DFT results

We ran r2SCAN on Mg4Ga2Sn3 (P-1, triclinic) and found that its hyperbolic bandwidth is 0.00 eV and its mean imaginary part of the interband dielectric function from 800 to 2500 nm is 42. We ran r2SCAN on Y5PdZn4 (P4/mmm, tetragonal) and found that its hyperbolic bandwidth is 0.00 eV and its mean imaginary part of the interband dielectric function from 800 to 2500 nm is 25. When Nb2W3 (I4/mmm, tetragonal) is calculated with r2SCAN, the hyperbolic bandwidth is 0.00 eV and the mean imaginary part of the interband dielectric function from 800 to 2500 nm is 34. When ordered LaPt2In0.5Al1.5 (P-4m2, tetragonal) is calculated with r2SCAN, the hyperbolic bandwidth is 0.00 eV and the mean imaginary part of the interband dielectric function from 800 to 2500 nm is 37. We ran r2SCAN on Rh2PtSb (Immm, orthorhombic) and found that its hyperbolic bandwidth is 0.00 eV and its mean imaginary part of the interband dielectric function from 800 to 2500 nm is 38. When Y8Ge3SbTe4 (R-3m, rhombohedral) is calculated with r2SCAN+rVV10, the hyperbolic bandwidth is 0.00 eV and the mean imaginary part of the interband dielectric function from 800 to 2500 nm is 4.5. When Sc2Ni6Ga (C2/m, monoclinic) is calculated with r2SCAN, the hyperbolic bandwidth is 0.00 eV and the mean imaginary part of the interband dielectric function from 800 to 2500 nm is 51. When YSc2Se4 (P2/m, monoclinic) is calculated with r2SCAN, the hyperbolic bandwidth is 0.12 eV and the mean imaginary part of the interband dielectric function from 800 to 2500 nm is 0.62. We ran r2SCAN on La2RhZn3 (Pmm2, orthorhombic) and found that its hyperbolic bandwidth is 0.00 eV and its mean imaginary part of the interband dielectric function from 800 to 2500 nm is 54. When Ba3Mg3In8 (Immm, orthorhombic) is calculated with r2SCAN, the hyperbolic bandwidth is 0.00 eV and the mean imaginary part of the interband dielectric function from 800 to 2500 nm is 36. We ran r2SCAN on Hf6PdBi2 (P-62m, hexagonal) and found that its hyperbolic bandwidth is 0.00 eV and its mean imaginary part of the interband dielectric function from 800 to 2500 nm is 29. When PdPt4InGe (P4/mmm, tetragonal) is calculated with r2SCAN, the hyperbolic bandwidth is 0.00 eV and the mean imaginary part of the interband dielectric function from 800 to 2500 nm is 38. We ran r2SCAN on Li4RhH6 (R-3c, rhombohedral) and found that its hyperbolic bandwidth is 0.00 eV and its mean imaginary part of the interband dielectric function from 800 to 2500 nm is 9.6. When BaRhZn4 (Pmma) is calculated with r2SCAN, the hyperbolic bandwidth is 0.00 eV and the mean imaginary part of the interband dielectric function from 800 to 2500 nm is 39. When BaPtAuZn2 (I4mm, tetragonal) is calculated with r2SCAN, the hyperbolic bandwidth is 0.00 eV and the mean imaginary part of the interband dielectric function from 800 to 2500 nm is 23. When FeNi5 (Cmmm, orthorhombic) is calculated with r2SCAN, the hyperbolic bandwidth is 0.00 eV and the mean imaginary part of the interband dielectric function from 800 to 2500 nm is 36.